- tetragonal SrLa3In4 [P4/mmm, no. 123]: r²SCAN 5d-projected electron count per La site in the occupied bands 2.2, occupied La 5d band center relative to the Fermi level -1.74 eV, 4f-projected electron count per La site in the occupied bands 0.1, occupied La 4f band center relative to the Fermi level -0.91 eV, 5s-projected electron count per In site in the occupied bands 1.3, occupied In 5s band center relative to the Fermi level -5.30 eV